First-principles data

| crystal | case | method | remark | stable charge with the Fermi level at the VBM of Si0.75Ge0.25 [e] | stable charge with the Fermi level at the CBM of Si0.75Ge0.25 [e] |
|---|---|---|---|---|---|
| N on Si's site near the interface of pseudomorphic Si0.75Ge0.25 on Si(001) | 7.2 Å into the Si from interface 1 | DFT (r2SCAN) | one site in one model; shallow levels aren't counted | 0.00 | -1 |
| Si dangling bond (backed by three O) with added S near the interface of SiO2 on Si0.75Ge0.25(110) strained to Si | 4.3 Å into the amorphous SiO2 from interface 2 | HISS | one site in one model; shallow levels aren't counted; a lower structure may be missing | 0.00 | -1 |